rhombohedral Zn7Se2Te5 in R3m, -2.4% equibiaxial strain in (0001) / r2SCAN0 / calculated E_gap 2.36 eV
rhombohedral GaInNAs in R3m / rVV10 / calculated E_gap 0.00 eV
LiCuBr2, sheet, -1% uniaxial strain in its plane, at right angles to a shortest lattice vector / GLLB-SC / calculated E_gap 5.00 eV
Si3Sn in Cm / r²SCAN / calculated E_gap 0.00 eV
orthorhombic ordered InSe0.5S0.5 in Pmn2_1, pressure: 2 GPa / LDA / calculated E_gap 0.45 eV
hexagonal ordered W0.5Mo0.5SeTe in P-6m2, [11-20] axis strained by +2%, remaining dimensions unchanged / HSE06@PBE / calculated E_gap 1.16 eV
trigonal GaAl5N6 in P3m1, same cell size and shape as InAl5N6 / GW (G0W0@PBE) / calculated E_gap 4.44 eV
monoclinic ordered Hf0.25Ti0.75Si in Pm, +1% equibiaxial strain in (001) / PBEsol / calculated E_gap 0.00 eV
rock-salt strontium oxide in Fm-3m / GW (G0W0@PBE) / calculated E_gap 5.05 eV; vs expt.: band gap = 5.7 eV
tetragonal ordered W0.5Mo0.5O3 in P4/nmm, pressure: 2.5 GPa / r²SCAN / calculated E_gap 0.48 eV
monoclinic ordered AlSe0.5S0.5 in P2_1/m / GW (G0W0@PBE) / calculated E_gap 2.45 eV
rhombohedral magnesium hafnate (MgHfO3) in R-3 / r²SCAN / calculated E_gap 5.62 eV